Task: estimate the HSE06 result for triclinic C₈H₁₀FeO₄ (No. 2).
Answer: calculated energy band gap 3.02 eV

Task: estimate the G0W0 from PBE result for high-temperature Ru₂Ge₃ (on the r2SCAN structure).
Answer: calculated energy band gap 0.58 eV
Experimentally, Ru2Ge3 (P-4c2) has a band gap of 0.34 eV (tetragonal (high-temperature), high-temperature phase, from resistivity, resistivity vs temperature).

Task: estimate the PBE result for cubic NiS₂.
Answer: calculated energy band gap 0.00 eV
As measured, it has a band gap of 0.27 eV.

Q: What does GW (G0W0 from r²SCAN) give for tetragonal strontium copper nitride (Sr₆Cu₃N₅) (No. 105)?
A: The calculated energy band gap is 1.44 eV.

Q: What does GW (G0W0 from r²SCAN) give for triclinic yttrium zirconium oxide (YZr₄O₉) (No. 1)?
A: The calculated energy band gap is 0.98 eV.

Task: estimate the G0W0 from PBE result for monoclinic Ag₂MoI₄O₁₄ (No. 15) (on the r2SCAN structure).
Answer: calculated energy band gap 3.88 eV

Task: estimate the HSE06 result for tetragonal copper indium fluoride (Cu₂InF₈) (No. 97).
Answer: calculated energy band gap 0.25 eV

Task: estimate the r²SCAN result for tetragonal manganese arsenide (Mn₃As) (No. 139).
Answer: calculated energy band gap 0.00 eV

Q: What does HSE06 give for hexagonal Ca₃V₂O₃S₄ (No. 173)?
A: The calculated energy band gap is 1.92 eV.

Q: What does GW (G0W0 from r²SCAN) give for K2NiP2 (Cmcm)?
A: The calculated energy band gap is 1.34 eV.

Q: What does HSE06 give for rhombohedral lithium cerium sulfide (Li₅Ce₃S₈) (No. 166)?
A: The calculated energy band gap is 1.10 eV.

Q: What does G0W0 from r²SCAN give for hexagonal La₃CuGeSe₇ (No. 173) (on the r2SCAN+rVV10 structure)?
A: The calculated energy band gap is 2.38 eV.
Experiment gives La3CuGeSe7 (P63) a band gap of 2.0 eV (hexagonal, approximate value).